Simulation summary

wurtzite GaP (P63mc) by PBE+D3 (remark: doubtful: it includes the strain energy of another functional's geometry) => heat of formation -0.4 eV/atom; vs experiment: GaP (zincblende, F-43m): formation enthalpy -100.4 kJ/mol (298.15 K)
Ga2Al2GeO8 (C2/m), neutral Ge interstitial, 26-atom cell, from the pure elements by MACE-MPA-0 (machine-learned potential) => ΔE_f 3.8 eV
rhombohedral ordered AlP₀.₅As₀.₅(11-20) surface (R3m), 9.9 Å thick film by DFT (PBE) => E_vac − E_CBM 4.6 eV
monoclinic WMo₂S₆ (Cm), two-dimensional (2D) nanosheet, 1 layer thick by PBE+D3(BJ) => energy of cleavage 0.5 J m⁻²
Y2Hf2O7 (C2/m), (010) surface, 4.7 Å film by DFT-LDA => calculated lowest direct bandgap 3.328 eV
Cu3TeS3Cl (Cm), neutral Cu vacancy (site 1 of 2), under +0.5% of biaxial strain in the (11-20) plane, 32-atom cell by r2SCAN meta-GGA => calculated largest spacing between adjacent energy levels near the Fermi level 0.939 eV, calculated electronic gap between occupied and empty levels 0.000 eV
β-disilver telluride(010) surface, 6.6 Å thick film by PET-MAD-S 1.6 (machine-learned potential) => surface energy per unit area 0.2 J m⁻²
rhombohedral In₅N₂As₃(11-20) surface (R3m), 7.9 Å thick film by PET-OMAD-S (machine-learned potential) => surface energy per unit area 0.3 J m⁻²
trigonal ordered Ge₁.₅Si₁.₅C (P3m1), gallium incorporated on the silicon sublattice (Ga(Si)) (site 2 of 3), on 1 of 12 sublattice sites by GFN1-xTB (tight binding) => DOS within ~0.4 eV of E_F 0.147 states/eV per atom
monoclinic ordered Ge₀.₂Si₀.₈ (Cm), neutral germanium vacancy (V(Ge)) (site 2 of 2), silicon-rich, 30 atoms/cell by PET-OMat-S (machine-learned potential) => ΔE_f 3.5 eV
hexagonal Sn (elemental tin) (P6₃/mmc), substitutional antimony impurity (Sb(Sn)) (site 1 of 2), doped with 12.5% antimony by DFT (PBEsol) => unit-cell edge length a 4.678 Å, average distance from the dopant site to its 4 nearest neighbors 2.874 Å, volume change per atom 2.471 %
Pb6S3Se2Te (C2/m), (100) surface, 19.2 Å film by DFT (PBE) (remark: doubtful: it includes the strain energy of another functional's geometry) => surface energy per unit area 0.3 J m⁻²
monoclinic ordered Zr₀.₅Ti₀.₅O₂(001) surface (P2₁), 5.1 Å thick film by PET-OMat-S (machine-learned potential) => surface energy per unit area 2.1 J m⁻²
cubic YCu₂Er (Fm-3m), gold incorporated on the copper sublattice (Au(Cu)), on 1 of 16 sublattice sites by r2SCAN meta-GGA (remark: doubtful) => net spin magnetisation per cell 22.65 Bohr magnetons
B2 nickel monoaluminide (Pm-3m) by DFT-LDA => DOS within ~0.2 eV of E_F 0.425 states/eV per atom, average Fermi velocity 7.254 10⁵ m/s
trigonal Cu₂Sb₂Se₅ (P-3m1), two-dimensional (2D) nanosheet, 1 layer thick by PBE+D3(BJ) => energy of cleavage 0.5 J m⁻²